## monoclinic LiP2Se6Ti (C2), double counting: following, kelvin: 600
PBEsol+DMFT at 600 K, paramagnetic results
paramagnetic bandgap E_g calculated with DMFT: 0.0 eV
largest long-time local moment (z component, paramagnetic DMFT): 1.0 μB
largest DMFT instantaneous local moment m_inst along the spin quantisation axis: 1.54 μB

## Cs2Mn3S4 (Ibam)
r2SCAN+rVV10 results
net spin moment: 0.00 μ_B/atom

## orthorhombic Ni4PdPt (Amm2)
DFT-r2SCAN results
ΔH_f: -0.04 eV/atom

## rhombohedral Cr5Cs12F7O16 (R3)
r2SCAN+U results
density ρ: 4.01 g/cm^3
formation energy ΔE_cp relative to the most competing phases: 51 meV/atom

## tetragonal Ag2CaO4 (I41/a)
DFT-PBE results
computed electronic band gap: 1.01 eV

## tetragonal beryllium carbonate (P4122)
DD-RSH-CAM results
computed E_g^dir − E_g (DD-RSH-CAM): 0.35 eV

## Sr3Sc2O5Se (P4/mmm)
DFT-r2SCAN results
ΔH_f: -3.27 eV/atom

## orthorhombic LuO3Sb (Pnma)
r2SCAN+rVV10 results
density ρ: 8.21 g/cm^3
formation energy ΔE_cp relative to the most competing phases: 143 meV/atom
cohesion energy: 5.78 eV/atom